Computed values

| Formula | Symmetry | Case | Theory | Remark | Result |
|---|---|---|---|---|---|
| ordered LaIn0.2Al0.8 | P4/mmm | Zn on the Al site (site 2 of 2), 1 out of 16 | r2SCAN meta-GGA | - | substitution energy 0.04 eV |
| ordered WS1.5Te0.5 | C2/m | 2D slab, 1 monolayer | r2SCAN-L | - | hole mass (harmonic mean over directions) 2.785 m_e |
| alpha-O2Te | - | Ir on the Te site, 1 out of 8 | HSE06 hybrid DFT | - | lattice constant a 4.966 Å; lattice constant c 7.118 Å; mean distance from the doped site to its 4 nearest neighbours 1.979 Å; change in volume per atom -4.805 % |
| Mg2C3 | Pnnm | In substituting for Mg, 1 in 16 | DFT-LDA | doubtful: it includes the strain energy of another functional's geometry | substitution energy 2.90 eV |